DFT results

## BaMg2ZnGe (I4mm)
r2SCAN results
rigidity modulus: 32.9 GPa
tensile modulus: 78.8 GPa
Poisson ratio (ν): 0.20
calculated density: 4.27 g cm⁻³
incompressibility K: 43.5 GPa
universal anisotropy index (5G_V/GR + KV/KR − 6): 0.17